First-principles data

We ran rev-vdW-DF2 on Al2B2N3As [Pmm2] (at 6 GPa) and found that its calculated smallest direct gap is 0.443 eV.
When In4TeSe2S [P3m1] is calculated with PBE+D3(BJ), the density is 5.390 g/cm³, the mean distance to the nearest neighbour is 2.680 Å, the lattice constant a is 4.074 Å, the lattice constant c is 16.65 Å and the mean distance from the In site to its 4 nearest neighbours is 2.710 Å.
We ran RPBE on NiSi [P63/mmc] (started as NiAs type) and found that its density of states within about 0.2 eV of the Fermi level is 0.464 states/eV per atom, its mean Fermi velocity is 6.725 10⁵ m/s and its energy relative to the P213 structure is 41.20 meV/atom.
We ran SevenNet-0 (machine-learned potential) on L10 TiGa ((001) biaxial strain, ε = +2.4%) (remark: without LO-TO splitting) and found that its highest zone-center phonon frequency is 196 cm⁻¹.
We ran PBE+D3(BJ) on monoclinic Co5SbO12 [C2/m] (+0.75% [010]/[001] shear strain) and found that its mean distance to the nearest neighbour is 1.896 Å, its shortest distance from Sb to its first shell of neighbours is 2.013 Å and its longest distance from Sb to its first shell of neighbours is 2.014 Å.
When hexagonal Be3In [P-6m2] is calculated with PBEsol, the density of states within about 0.2 eV of the Fermi level is 0.310 states/eV per atom and the mean Fermi velocity is 8.073 10⁵ m/s.
We ran r2SCAN on monoclinic NbWAs2P2 [Cm] and found that its shortest distance from Nb to its first shell of neighbours is 2.617 Å and its longest distance from Nb to its first shell of neighbours is 3.324 Å.
We ran PBE on Au4MnO4 [I-42m] (-1.5% uniaxial strain along [001]) and found that its lattice constant a is 8.402 Å, its lattice constant c is 4.156 Å, its density is 10.26 g/cm³, its mean distance to the nearest neighbour is 1.981 Å, its shortest distance from O to its first shell of neighbours is 1.668 Å and its longest distance from O to its first shell of neighbours is 1.668 Å.
When C15 HfNi2 is calculated with vdW-DF-cx (remark: without LO-TO splitting), the highest zone-center phonon frequency is 372 cm⁻¹.
When cubic Co3NiSi8 [Pm-3m] (+2% strain along [110], no Poisson relaxation) is calculated with r2SCAN, the density of states within about 0.4 eV of the Fermi level is 0.282 states/eV per atom, the energy relative to the unstrained cell is 4.461 meV/atom and the uniaxial stress, positive in tension is 5.878 GPa.
We ran PBE on a nanosheet of CrSe2 and found that its lattice constant a is 3.455 Å, its mean distance to the nearest neighbour is 2.489 Å, its height between the outermost atoms is 2.978 Å, its shortest distance from Se to its first shell of neighbours is 2.489 Å and its longest distance from Se to its first shell of neighbours is 2.489 Å.
When MgHgS2 [R3m] (+3% biaxial strain in the (0001) plane, other dimensions held) is calculated with HSE06@PBE, the calculated band gap is 1.52 eV.